First-principles data

Formula & Space group & Case & Theory & Remark & Result \\
\hline
Si-centred dangling bond with O₂Si back-bonds near the interface of SiO$_{2}$ grown on Si(111) & - & 1.4 Å into the amorphous SiO2 from interface 1, total charge 0, reaction: Si• + H2O → Si-OH + H & RPBE & one path at one site in one model; the bonds that change differ from those named; the released atom ends up bonded, not free; an end point may not be fully relaxed; only one step of a longer route, starting from an intermediate; not checked against measurements & energy at the top of the minimum-energy path relative to the unreacted neutral dangling bond and isolated H$_{2}$O 0.12 eV; final-state energy on the reaction path, measured from the unreacted neutral dangling bond and isolated H$_{2}$O -0.48 eV \\
a-Zr$_{2}$Al$_{2}$O$_{7}$ & - & one N2 molecule, min.-energy site, 1 cell, d(center–nearest atom) = 2.51 Å in pristine glass, min. contact d(N···Al) = 2.16 Å & PBE0-D3(BJ) on r²SCAN+rVV10 geometries & not checked against measurements; a learned potential made the glass; for the intact gas, which may also react with the glass & gas insertion energy E$_{ins}$ (w.r.t. the free gas, negative for binding) 0.97 eV \\
CH$_{3}$CH$_{2}$OH* → CH$_{3}$CH$_{2}$O* + H* step on rhodium(111) carrying 2.5 preadsorbed N,N'-dimethylacetamidinate (Me-amd) ligands per nm² & - & 1.57 nm² cell, Me-amd: N,N'-dimethylacetamidinate & harmonic transition-state theory on rev-vdW-DF2 & this method missed its lab check on clean surfaces' barriers; any barrier to entering the layer is left out & log10 of the reactive sticking coefficient at 300 °C, neglecting site blocking by the layer -2.0 \\
(001)-oriented polar orthorhombic Hf$_{0.5}$Zr$_{0.5}$O$_{2}$ (space group Pca2_1) between short-circuited titanium-terminated TiN(111) electrodes & - & 8 cation planes thick, ordered alloy, rock-salt TiN strained to fit the film, abrupt single-domain model, polarization counted from cubic fluorite, with 1/2 H added for each outermost cation at its top interface, polarized away from the top interface, at the interface that the polarization points away from & r²SCAN+rVV10 & not checked against measurements; the film became distorted at an interface & interface distance d from the film's terminal cations to the electrode's first atomic layer 2.78 Å; Δz$_{buckling}$ (first electrode layer) 0.24 Å; areal charge density σ of the nearer electrode half from Bader analysis 7.97 e/nm²; mean Bader charge q$_{Bader}$ of the film's outermost H -0.78 e; mean Bader charge q$_{Bader}$ of the film's outermost O -1.40 e; maximum vertical offset Δz of the film's H from its outermost cations (positive toward the electrode) 1.75 Å \\
gaseous COBr & - & name: bromooxocarbon & G0W0@ωB97X-D3(BJ)//ωB97X-D3(BJ) & not checked against measurements & binding energy of occupied level 7, counted from the highest, with levels of like energy grouped 17.2 eV; binding energy of occupied level 8, counted from the highest, with levels of like energy grouped 19.7 eV; binding energy of occupied level 9, counted from the highest, with levels of like energy grouped 24.5 eV; binding energy of occupied level 10, counted from the highest, with levels of like energy grouped 25.2 eV; binding energy of occupied level 11, counted from the highest, with levels of like energy grouped 35.7 eV \\
rhombohedral Bi$_{2}$Te$_{3}$ & - & W interstitial & HSE06 & - & nearest-neighbour W–Te distance, charge state +3 2.82 Å; nearest-neighbour W–Te distance, charge state 0 2.45 Å \\
Ni(acac)2 adsorbed on Al-terminated NiAl(100) & - & acac: acetylacetonate & detailed balance with unit sticking on r²SCAN+rVV10//rev-vdW-DF2 & the same calculation in rev-vdW-DF2 missed its lab check on binding energies & log10 of the desorption rate constant in s⁻¹ at 200 °C -54.1; log10 of the desorption rate constant in s⁻¹ at 300 °C -40.9; log10 of the desorption rate constant in s⁻¹ at 400 °C -31.6 \\
α-cristobalite SiO2(101) with 4.9 NH2 per nm² & - & etch step (*O)3SiF + H2O(g) → (*O)2SiF(OH) + *OH (H2O breaking the Si-O back bond), 1.63 nm² cell & HSE06-D3(BJ)//r²SCAN+rVV10 with a CCSD(T) cluster correction & r2SCAN+rVV10 missed its lab check on barriers; the surface is metastable, as it has a lower form & E$_{a}$ (from the adsorbed state) 1.65 eV; barrier height relative to the separated reactants 1.17 eV; reverse barrier height 1.22 eV \\
3C-SiC & F-43m & Rh on Si's site, 3C polytype, charge -1, spin 1, about Cs symmetry, nucleus: Si with 4 C at 1.87 to 1.90 Å, 3.08 Å from the atom with the most spin, mean of 2 alike & PBEsol on HSE06 geometries & the ground state is unsure; the isotropic part lacks core polarization & ²⁹Si a$_{iso}$ -0.28 MHz; axial spin-dipolar term b of the ²⁹Si A-tensor (A∥ = a$_{iso}$ + 2b) -0.21 MHz \\
(2×2)-O_fcc/Ir(111) at θ_O = 0.25 & - & N atom (bonded to 2 H and C, and to Ir of the surface; donating 2 H bonds to O) of intact adsorbed tBuNH2, adsorbed at a surface density of 0.98 × 10¹⁴ per cm² & RPBE ΔSCF on r²SCAN+rVV10 geometries & its lab check passed, but had no case like this & N 1s binding energy (referenced to the Fermi level, calibrated to one measured line) 399.34 eV \\
amorphous In-Ga-Zn oxide (In:Ga:Zn = 2:1:2) & - & O atom (bonded to 1 In, 1 Ga and 2 Zn; 3.70 Å from the defect) at an O vacancy with one H 2.9 Å away (charge -1; as H on metal; the missing O was bonded to 2 Ga and 1 Zn; the metals nearest to the vacant site are In at 2.1 Å, In at 2.1 Å, Zn at 2.2 Å, Zn at 3.3 Å and Ga at 3.4 Å) & r²SCAN & not checked against measurements; a learned potential made the glass; it may ionize in a larger cell; metals trap two of the electrons, and in HSE06 such forms are almost never as stable as charge +1; includes a lasting rearrangement of the glass; without the cell's charged background, about 0.2 eV higher per unit of positive charge; with the core hole its sign may differ & O 1s binding energy shift in the initial-state approximation, relative to the O mean in the pristine film 0.06 eV; initial-state O 1s core-level binding energy shift relative to the same atom in the defect-free structure -0.26 eV \\
β-Si$_{3}$N$_{4}$ & - & complex formed by a Si-on-N antisite and a Si-on-N antisite, charge -1, spin 1/2, on the N site with 3 Si at a mean 1.73 Å and the N site with 3 Si at a mean 1.73 Å, about C1 symmetry, nucleus: Si with 4 N at 1.70 to 1.77 Å, 2.99 Å from the atom with the most spin & HSE06 & this charge is never the stable one & Voronoi spin population of the atom 0.019 electrons; spin-up minus spin-down s occupation in the atom's PAW sphere 0.005 electrons; spin-up minus spin-down p occupation in the atom's PAW sphere 0.007 electrons; atomic d spin population ρ$_{d}$ (PAW sphere) 0.003 electrons \\